Computed values

| Formula | Space group | Functional | Logarithmic volume derivative of the magnetic moment | Incompressibility K [GPa] |
|---|---|---|---|---|
| Fe5Co4Ge | C2/m | r2SCAN meta-GGA | 0.52 | 188 |
| Ti2PdAuAl2 | P-6m2 | r2SCAN meta-GGA | 0.61 | 142 |
| MnNiZn2 | I4/mmm | r2SCAN meta-GGA | 0.92 | 113 |
| Ti6In2S | P-62m | r2SCAN meta-GGA | 3.62 | 116 |
| Sr2ZnAl | R3m | r2SCAN+rVV10 | -1.67 | 19.9 |
| monoclinic CeTaO4 | P21/c | r2SCAN+U | 0.07 | 141 |
| NiRhPtZn | I-4m2 | r2SCAN meta-GGA | 0.70 | 212 |
| V3Ni4As4 | Pm | r2SCAN meta-GGA | 2.52 | 136 |
| Sc6Rh2O | P21/c | r2SCAN meta-GGA | 2.93 | 102 |
| Sc2Rh3Ir3B4 | P2/m | r2SCAN meta-GGA | 0.49 | 251 |
| NiRhPtAl | I-4m2 | r2SCAN meta-GGA | 0.90 | 220 |
| spinel Yb2CdSe4 | - | r2SCAN+rVV10 | -0.25 | 57.6 |